[transition-state theory on rev-vdW-DF2//r2SCAN+rVV10] bare (110) face of tungsten, reaction Hf(MeCp)2Me(OMe) → Hf(MeCp)2(OMe)* + Me* (Hf(MeCp)2Me(OMe) = methoxo(methyl)bis(methylcyclopentadienyl)hafnium) at a full inhibitor layer of aniline (bound by aniline → C6H6N* + ½ H2; 2.7 per nm²), at a gas pressure of 10 Pa, in a 1.48 nm² simulation cell (remark: not checked against measurements; from a constrained structure, not a true saddle; its electronic state is in doubt; with estimated vibrations): log10 of the rate constant of the reaction from the adsorbed state in s⁻¹ (250 °C) = -19.3
[transition-state theory on optB88-vdW//r2SCAN+rVV10] amorphous HfO2 surface bearing 6.7 OH groups per nm², reaction O-H* + HfCp(NMe2)3 → O-Hf(C5H5)(NMe2)2* + HNMe2 (HfCp(NMe2)3 = (cyclopentadienyl)tris(dimethylamido)hafnium) at a full inhibitor layer of trimethoxy(phenyl)silane (bound by SiPh(OMe)3 + H* → SiC8H11O2* + CH4O; 2.5 per nm²), at a gas pressure of 10 Pa, in a 1.19 nm² simulation cell (remark: not checked against measurements; a structure isn't fully relaxed; from a constrained structure, not a true saddle; one patch of a glass that a learned potential made; with estimated vibrations): log10 of the rate constant of the reaction from the adsorbed state in s⁻¹ (250 °C) = -50.9
[transition-state theory on rev-vdW-DF2//r2SCAN+rVV10] amorphous SiO2 with 4.1 OH per nm², reaction O-[C5H10F3Si]* + HfCl4 → O-HfCl3* + [C5H10F3Si]Cl at a full inhibitor layer of (dimethylamino)dimethyl(3,3,3-trifluoropropyl)silane (bound by SiMe2(C2H4CF3)(NMe2) + H* → SiC5H10F3* + C2H7N; 2.1 per nm²), less one molecule per cell,, 1.45 nm² cell, gas at 10 Pa (remark: not checked against measurements; one patch of a glass that a learned potential made; the slab has a lower form; with estimated vibrations): log10 of the rate constant of the reaction from the adsorbed state in s⁻¹ (250 °C) = 0.5